First-principles data

| Formula | Case | Functional | Remark | Result |
|---|---|---|---|---|
| H interstitial near the interfaces of HfO2 on SiO2 on Si(001) | 6.5 Å deep in the Si from interface 1, upper Si(001) surface facing SiO2, bonds to 2 Si at charge +1 vs. 1 Si at charge -1 | hybrid DFT (HSE06) | one site in one model; this method missed its lab check | isotropic Si-29 hyperfine coupling of the atom with the most spin (charge state 0) -123.3 MHz |
| O-vacancy defect near the Hf0.5Zr0.5O2(100) (orthorhombic)/SiO2 (amorphous) interface | z = 2.1 Å into a-SiO2 (z = 0 at interface 2), bonding neighbors: 2 Si | hybrid DFT (HSE06) | one site in one model; this method missed its lab check | isotropic Si-29 hyperfine coupling of the atom with the most spin (charge state +1) -216.6 MHz |
| interstitial hydrogen close to the interface of m-HfO2(001) with amorphous SiO2 | 0.9 Å deep in the amorphous SiO2 measured from interface #1, number of bonds: 1 to O for charge +1 e, 1 to Si for charge -1 e | hybrid DFT (HSE06) | one site in one model; the H stays a proton, with its electrons on the stack's own atoms; this method missed its lab check | isotropic Si-29 hyperfine coupling of the atom with the most spin (charge state 0) -773.0 MHz |
| Si on C's site near the interface of SiO2 on the polar faces of 4H-SiC | 0.4 Å into the 4H-SiC from interface 2, the C face, (000-1), of 4H-SiC against SiO2, at a site bonded to 4 Si | hybrid DFT (HSE06) | one site in one model; this method missed its lab check | isotropic Si-29 hyperfine coupling of the atom with the most spin (charge state +1) -16.7 MHz |